{"compound": "neutral complex [B(H3SiO4)(OH)2] in water", "system": "trigonal planar, singlet, ligand bound by 1 O, protonated at O ×3; ligand, in any protonation state: silicate", "method": "B3LYP-D4/C-PCM with no outer waters", "bond length from B to the ligand's O [Å]": 1.374, "bond length from B to hydroxide [Å]": 1.369}